Calculated properties

HSE06 + SOC run on SrVO2(PO4) (space group P21/c), electrons (remark: The electrons are so heavy that they may hop rather than move in bands, which the calculation assumes) finished: Seebeck coefficient S at T = 900 K and doping concentration 1e+18 cm⁻³ = -805 μV/K, Seebeck coefficient S at T = 900 K and doping concentration 1e+19 cm⁻³ = -606 μV/K, Seebeck coefficient S at T = 900 K and doping concentration 1e+20 cm⁻³ = -408 μV/K, Seebeck coefficient S at T = 900 K and doping concentration 1e+21 cm⁻³ = -208 μV/K
r²SCAN + SOC run on AgO6TaTe (space group P-31c, no. 163), electrons (remark: The undoped crystal's own electrons and holes change the coefficient by 10 μV/K or more up to 10¹⁸ per cm³ at 900 K, and the second set's often at heavier doping and lower temperature too. Those values hang on the gap, and on giving electrons and holes the same relaxation time. r2SCAN usually makes a gap too narrow. HSE06 gives these bands a gap of 2.26 eV) finished: Seebeck coefficient S at T = 900 K and doping concentration 1e+18 cm⁻³ = -575 μV/K, Seebeck coefficient S at T = 900 K and doping concentration 1e+19 cm⁻³ = -454 μV/K, Seebeck coefficient S at T = 900 K and doping concentration 1e+20 cm⁻³ = -258 μV/K, Seebeck coefficient S at T = 900 K and doping concentration 1e+21 cm⁻³ = -75 μV/K
HSE06 + SOC run on As3Ga4Sb (space group P-43m, no. 215), electrons finished: Seebeck coefficient S at T = 900 K and doping concentration 1e+18 cm⁻³ = -319 μV/K, Seebeck coefficient S at T = 900 K and doping concentration 1e+19 cm⁻³ = -176 μV/K, Seebeck coefficient S at T = 900 K and doping concentration 1e+20 cm⁻³ = -134 μV/K
HSE06 + SOC run on Ag3ZrF7 (space group Cm), holes (remark: The holes are so heavy that they may hop rather than move in bands, which the calculation assumes) finished: Seebeck coefficient S at T = 900 K and doping concentration 1e+18 cm⁻³ = 876 μV/K, Seebeck coefficient S at T = 900 K and doping concentration 1e+19 cm⁻³ = 677 μV/K, Seebeck coefficient S at T = 900 K and doping concentration 1e+20 cm⁻³ = 479 μV/K, Seebeck coefficient S at T = 900 K and doping concentration 1e+21 cm⁻³ = 279 μV/K
r²SCAN + SOC run on Ba2Mg2Sb3 (space group C2/m), electrons (remark: The undoped crystal's own electrons and holes change the coefficient by 10 μV/K or more up to 10¹⁹ per cm³ at 600 K and up to 10¹⁹ at 900 K, and the second set's often at heavier doping and lower temperature too. Those values, of which some even have their sign reversed, hang on the gap, and on giving electrons and holes the same relaxation time. r2SCAN usually makes a gap too narrow. HSE06 gives these bands a gap of 0.68 eV) finished: Seebeck coefficient S at T = 900 K and doping concentration 1e+18 cm⁻³ = 24 μV/K, Seebeck coefficient S at T = 900 K and doping concentration 1e+19 cm⁻³ = -142 μV/K, Seebeck coefficient S at T = 900 K and doping concentration 1e+20 cm⁻³ = -210 μV/K, Seebeck coefficient S at T = 900 K and doping concentration 1e+21 cm⁻³ = -64 μV/K
HSE06 + SOC run on BaMg3Sn2 (space group C2/m, no. 12), holes finished: Seebeck coefficient S at T = 900 K and doping concentration 1e+18 cm⁻³ = 20 μV/K, Seebeck coefficient S at T = 900 K and doping concentration 1e+19 cm⁻³ = 20 μV/K, Seebeck coefficient S at T = 900 K and doping concentration 1e+20 cm⁻³ = 22 μV/K, Seebeck coefficient S at T = 900 K and doping concentration 1e+21 cm⁻³ = 31 μV/K
r²SCAN + SOC run on AsCdInS (space group R3m, no. 160), electrons (remark: The undoped crystal's own electrons and holes change the coefficient by 10 μV/K or more up to 10¹⁸ per cm³ at 900 K, and the second set's often at heavier doping and lower temperature too. Those values hang on the gap, and on giving electrons and holes the same relaxation time. r2SCAN usually makes a gap too narrow. HSE06 gives these bands a gap of 0.80 eV) finished: Seebeck coefficient S at T = 900 K and doping concentration 1e+18 cm⁻³ = -248 μV/K, Seebeck coefficient S at T = 900 K and doping concentration 1e+19 cm⁻³ = -148 μV/K
HSE06 + SOC run on MoAl3 (space group C2/m), electrons finished: Seebeck coefficient S at T = 900 K and doping concentration 1e+18 cm⁻³ = -109 μV/K, Seebeck coefficient S at T = 900 K and doping concentration 1e+19 cm⁻³ = -117 μV/K, Seebeck coefficient S at T = 900 K and doping concentration 1e+20 cm⁻³ = -138 μV/K, Seebeck coefficient S at T = 900 K and doping concentration 1e+21 cm⁻³ = -95 μV/K
HSE06 + SOC run on brannerite-type CdV2O6 (space group C2/m), electrons finished: Seebeck coefficient S at T = 900 K and doping concentration 1e+18 cm⁻³ = -853 μV/K, Seebeck coefficient S at T = 900 K and doping concentration 1e+19 cm⁻³ = -654 μV/K, Seebeck coefficient S at T = 900 K and doping concentration 1e+20 cm⁻³ = -456 μV/K, Seebeck coefficient S at T = 900 K and doping concentration 1e+21 cm⁻³ = -260 μV/K
r²SCAN + SOC run on LaY3S6 (space group P21/m), electrons finished: Seebeck coefficient S at T = 900 K and doping concentration 1e+18 cm⁻³ = -598 μV/K, Seebeck coefficient S at T = 900 K and doping concentration 1e+19 cm⁻³ = -401 μV/K, Seebeck coefficient S at T = 900 K and doping concentration 1e+20 cm⁻³ = -207 μV/K, Seebeck coefficient S at T = 900 K and doping concentration 1e+21 cm⁻³ = -56 μV/K
HSE06 + SOC run on C6H5NO7PbS (space group P-1, no. 2), electrons (remark: The electrons are so heavy that they may hop rather than move in bands, which the calculation assumes) finished: Seebeck coefficient S at T = 900 K and doping concentration 1e+18 cm⁻³ = -754 μV/K, Seebeck coefficient S at T = 900 K and doping concentration 1e+19 cm⁻³ = -556 μV/K, Seebeck coefficient S at T = 900 K and doping concentration 1e+20 cm⁻³ = -357 μV/K, Seebeck coefficient S at T = 900 K and doping concentration 1e+21 cm⁻³ = -155 μV/K
r²SCAN + SOC run on AgAlHg2S4 (space group I-42m, no. 121), holes (remark: The undoped crystal's own electrons and holes change the coefficient by 10 μV/K or more up to 10¹⁹ per cm³ at 900 K, and the second set's often at heavier doping and lower temperature too. Those values, of which some even have their sign reversed, hang on the gap, and on giving electrons and holes the same relaxation time. r2SCAN usually makes a gap too narrow. HSE06 gives these bands a gap of 1.55 eV) finished: Seebeck coefficient S at T = 900 K and doping concentration 1e+18 cm⁻³ = -107 μV/K, Seebeck coefficient S at T = 900 K and doping concentration 1e+19 cm⁻³ = 572 μV/K, Seebeck coefficient S at T = 900 K and doping concentration 1e+20 cm⁻³ = 413 μV/K, Seebeck coefficient S at T = 900 K and doping concentration 1e+21 cm⁻³ = 215 μV/K
HSE06 + SOC run on orthorhombic inverse perovskite Ca3OSi (space group Pnma, no. 62), holes finished: Seebeck coefficient S at T = 900 K and doping concentration 1e+18 cm⁻³ = 296 μV/K, Seebeck coefficient S at T = 900 K and doping concentration 1e+19 cm⁻³ = 372 μV/K, Seebeck coefficient S at T = 900 K and doping concentration 1e+20 cm⁻³ = 194 μV/K, Seebeck coefficient S at T = 900 K and doping concentration 1e+21 cm⁻³ = 68 μV/K
r²SCAN + SOC run on tetragonal perovskite strontium stannate, electrons finished: Seebeck coefficient S at T = 900 K and doping concentration 1e+18 cm⁻³ = -485 μV/K, Seebeck coefficient S at T = 900 K and doping concentration 1e+19 cm⁻³ = -290 μV/K, Seebeck coefficient S at T = 900 K and doping concentration 1e+20 cm⁻³ = -119 μV/K
HSE06 + SOC run on O6Si2Ti (space group C2/c, no. 15), electrons (remark: The electrons are so heavy that they may hop rather than move in bands, which the calculation assumes) finished: Seebeck coefficient S at T = 900 K and doping concentration 1e+18 cm⁻³ = -863 μV/K, Seebeck coefficient S at T = 900 K and doping concentration 1e+19 cm⁻³ = -665 μV/K, Seebeck coefficient S at T = 900 K and doping concentration 1e+20 cm⁻³ = -466 μV/K, Seebeck coefficient S at T = 900 K and doping concentration 1e+21 cm⁻³ = -268 μV/K
r²SCAN + SOC run on bismuth sulfate (space group C2/c, no. 15), electrons (remark: The electrons are so heavy that they may hop rather than move in bands, which the calculation assumes) finished: Seebeck coefficient S at T = 900 K and doping concentration 1e+18 cm⁻³ = -802 μV/K, Seebeck coefficient S at T = 900 K and doping concentration 1e+19 cm⁻³ = -603 μV/K, Seebeck coefficient S at T = 900 K and doping concentration 1e+20 cm⁻³ = -405 μV/K, Seebeck coefficient S at T = 900 K and doping concentration 1e+21 cm⁻³ = -207 μV/K